Simulation summary

- ErNi4B (P6/mmm): DFT (r2SCAN) mean Bader charge (Er) 1.62 e, mean Bader charge (Ni) -0.32 e, mean Bader charge (B) -0.32 e
- F6 O1 Zn4 (P63mc, no. 186): DFT (r2SCAN) elastic constant (C11) 182 GPa, elastic constant (C12) 122 GPa, elastic constant (C13) 93.7 GPa, elastic constant (C33) 204 GPa, elastic constant (C44) 30.9 GPa
- Ca1 La2 Rh1 (R-3m, no. 166): DFT (r2SCAN) mean Bader charge (Ca) 0.05 e, mean Bader charge (La) 0.86 e, mean Bader charge (Rh) -1.77 e
- B1 Nd1 Rh3 (Pm-3m, no. 221): DFT (r2SCAN) interband ε2 (0.5 eV) 17, interband ε2 (0.75 eV) 15, interband ε2 (1 eV) 10, interband ε2 (1.25 eV) 15, interband ε2 (1.5 eV) 18, interband ε2 (2 eV) 27
- Cl8 Mg3 Mn1 (R-3m, no. 166): r2SCAN+U+rVV10 elastic constant (C11) 74.5 GPa, elastic constant (C12) 20.0 GPa, elastic constant (C13) 8.5 GPa, elastic constant (C33) 25.2 GPa, elastic constant (C44) 6.0 GPa, elastic constant (C14) 1.7 GPa
- Ba5GaAl5 (P-6m2): DFT (r2SCAN) resistivity times mean free path along worst axis 43.9 ×10⁻¹⁶ Ω m², spin polarisation of current 1 %
- F6 In1 K1 Si1 (P312, no. 149): hybrid DFT (HSE06) calculated least direct gap 5.34 eV, calculated band gap with spin-orbit coupling 5.27 eV
- Cu2 Sc2 Zn1 (Immm, no. 71): DFT (r2SCAN) mean Bader basin volume (Sc) 12.1 Å³, mean Bader basin volume (Cu) 19.7 Å³, mean Bader basin volume (Zn) 19.6 Å³
- Cd1 Ce1 Rb1 Te3 (Cmcm, no. 63): r2SCAN+rVV10 shifted to the HSE06 gap refractive index at long wavelengths 2.36, electronic permittivity 5.55, refractive index at 589 nm 2.50, birefringence at long wavelengths 0.098, birefringence at 589 nm 0.127, onset of direct absorption at 1 per μm 3.26 eV
- BaGd2CuO5 (Pnma): r2SCAN+U electrons per atom (filled shells, Ba 5p) 5.9, band centre from the valence band top (filled shells, Ba 5p) -11.19 eV, electrons per atom (filled shells, Gd 5d) 1.3, band centre from the valence band top (filled shells, Gd 5d) -2.68 eV, electrons per atom (filled shells, Gd 4f) 7.1, band centre from the valence band top (filled shells, Gd 4f) -2.41 eV
- Ir2 Rh3 (P21/m, no. 11): DFT (r2SCAN) unscreened plasma energy of free electrons 8.40 eV, least unscreened plasma energy over polarisations 8.27 eV, lowest plasmon 9.00 eV, plasmonic quality −ε1/ε2 at 633 nm 0.89, sunlight absorbed by an opaque piece 18 %, daylight through a 10 nm film 9 %
- Ge1 S3 Te4 Y8 (R-3m, no. 166): r2SCAN+rVV10 interband ε2 (0.5 eV) 43, interband ε2 (0.75 eV) 27, interband ε2 (1 eV) 9.1, interband ε2 (1.25 eV) 5.1, interband ε2 (1.5 eV) 6.9, interband ε2 (2 eV) 9.6
- La1 P1 Pt1 (I41md, no. 109): DFT (r2SCAN) states at the Fermi level 0.41 per eV per atom
- KRaBP2O8 (Cc): DFT (r2SCAN) electrons per atom (filled shells, O 2p) 5.1, band centre from the valence band top (filled shells, O 2p) -2.54 eV
- Tl2CaBr4 (Pbam): r2SCAN+rVV10 elastic constant (C11) 32.7 GPa, elastic constant (C12) 18.1 GPa, elastic constant (C13) 16.7 GPa, elastic constant (C22) 25.9 GPa, elastic constant (C23) 14.6 GPa, elastic constant (C33) 28.0 GPa
- TbAg3(CN)6·3H2O (P63/mcm, no. 193): r2SCAN+rVV10 formation energy -0.37 eV per atom
- Fe2 Ge4 In1 Y4 (C2/m, no. 12): DFT (r2SCAN) elastic constant (C44) 80.5 GPa, elastic constant (C55) 47.1 GPa, elastic constant (C66) 67.1 GPa, elastic constant (C15) -15.1 GPa, elastic constant (C25) 6.7 GPa, elastic constant (C35) 6.4 GPa
- Hf1 Rh2 Ti1 (Cmcm, no. 63): DFT (r2SCAN) colour CIELAB (L*) 75, colour CIELAB (a*) 1, colour CIELAB (b*) 6, colour CIELAB (C*) 6
- cubic PbMn7O12: hybrid DFT (HSE06) calculated band gap 0.00 eV
- F6 Ir1 K2 (P-3m1, no. 164): hybrid DFT (HSE06) calculated band gap 2.14 eV
- B2 Ba1 O6 Te1 (R-3, no. 148): hybrid DFT (HSE06) calculated band gap 3.83 eV
- Ba3Al2F12 (Pnnm): DFT (r2SCAN) elastic constant (C11) 116 GPa, elastic constant (C12) 36.2 GPa, elastic constant (C13) 33.0 GPa, elastic constant (C22) 115 GPa, elastic constant (C23) 44.9 GPa, elastic constant (C33) 134 GPa
- TiPt8Zn2 (C2/m): DFT (r2SCAN) colour CIELAB (L*) 84, colour CIELAB (a*) 0.00, colour CIELAB (b*) 0.00, colour CIELAB (C*) 1
- Ba1 F5 In1 (C2/c, no. 15): DFT (r2SCAN) elastic constant (C11) 115 GPa, elastic constant (C12) 22.4 GPa, elastic constant (C13) 44.9 GPa, elastic constant (C22) 92.6 GPa, elastic constant (C23) 45.8 GPa, elastic constant (C33) 80.4 GPa